{"compound": "bare (111)-oriented iridium surface", "system": "surface Ir atom (bonded to 9 Ir, and to O of the adsorbate; 0.1 Å above the adsorbate-free surface's top heavy atom) beside intact adsorbed tBuOH, areal coverage of 0.98 per square nanometer", "method": "r2SCAN+rVV10", "shortest Ir–Ir bond length [angstrom]": 2.70, "longest Ir–Ir bond length [angstrom]": 2.75, "distance from surface Ir to the bonded O atom of the adsorbate [angstrom]": 2.24}